crystal	space group	case	functional	remark	total magnetic moment per atom [μB/atom]
Pt$_{3}$CoCu$_{6}$Al$_{2}$	Cm	-	PBEsol	-	0.12
trirutile Ta$_{2}$VO$_{6}$	-	ε$_{biax}$ = +3% in the (001) plane	HSE06	not the ground state	0.33
CrGaF6	R-3	on the lattice of CrAlF6	PBEsol	-	0.38
Y$_{2}$NiO$_{4}$	I4/mmm	-	r2SCAN+rVV10	-	0.00
Cu$_{2}$CrGeSe$_{4}$	Pmn2$_{1}$	-	PBEsol	-	0.50
BiVF$_{6}$	R$\bar{3}$	-	LAK	-	0.25
Sr$_{3}$TiFe$_{2}$O$_{9}$	P4/mmm	under uniaxial strain of +1.6% in the [110] direction	r²SCAN	-	0.53
CaMnWO$_{6}$	P312	-	PBEsol+SOC	-	0.33
FeIr$_{2}$Al$_{3}$	P4/mmm	-	MS0	-	0.00
K$_{2}$H$_{4}$CoSe$_{2}$O$_{10}$	P$\bar{1}$	using the K$_{2}$H$_{4}$CoS$_{2}$O$_{10}$ cell parameters	PBEsol	-	0.16
FeSnPb	Ima2	ferromagnetic (001) planes stacked antiferromagnetically	BLYP	-	0.00
Mn$_{2}$SnSe$_{4}$	I$\bar{4}$2m	-	r²SCAN	-	0.00
Ti$_{2}$MnPt$_{2}$CuIn$_{2}$	P$\bar{4}$m2	-	r²SCAN	-	0.53
Mn$_{4}$Co$_{2}$PbSi	P$\bar{4}$m2	-	LDA	doubtful	0.39
Gd$_{2}$S$_{2}$Te	P$\bar{3}$m1	using the Ac$_{2}$S$_{2}$Te cell parameters	SOGGA	-	2.80
Co4Al3Ge	Pmmm	-1% uniaxial strain along [001]	WC	-	0.16
CrMnPd6	P4/mmm	-	PBEsol	-	0.83
FeCo$_{3}$Si$_{2}$	C2/m	C2/m site ordering, fraction of unlike pairs = 41%	r²SCAN	-	0.94
CoPdNi$_{4}$	C2/m	+3% [100] uniaxial strain, lateral dimensions fixed	r²SCAN	-	0.90
Hf$_{4}$Mn	Ibam	-	rMS-RPBEl	-	0.20
rutile vanadium dioxide	-	+2.4% [110] uniaxial strain, lateral dimensions fixed	r²SCAN	-	0.33
PtNO$_{2}$F$_{6}$	Cmmm	under uniaxial strain of +0.8% in the [010] direction	HSE06+D3(BJ)	-	0.10
BaMnOsO$_{6}$	P312	spiral order, spins rotating in 120° steps	PBEsol	-	0.00
HfTiVTe$_{6}$	P3m1	ε$_{biax}$ = +1.6% in the (0001) plane	HSE06+D3(BJ)	doubtful: the cells may be in different spin or electronic states, so their differences needn't come from the stated change	0.14
infinite-layer CaFeO$_{2}$	P4/mmm	-	r²SCAN	-	0.89
MnRuBr$_{6}$	C2/m	ε$_{biax}$ = -2.4% in the (010) plane	r2SCAN+rVV10	-	0.83
Mn$_{3}$Pt$_{5}$	P4/mmm	-	PBEsol+SOC	not the ground state	1.56
Hf2MnCo3	R-3m	-1.5% biaxial strain in the (0001) plane, other dimensions held	OFR2	-	0.48
W$_{2}$RuCo$_{3}$	R$\bar{3}$m	-	TM	-	0.67
FeMoO4Cl	P4/nmm	-	vdW-DF-C09	-	0.00
RuAg$_{4}$Cu$_{5}$	P3m1	-	r²SCAN	-	0.11
TiCo$_{6}$Al$_{6}$	Immm	-	r²SCAN	-	0.71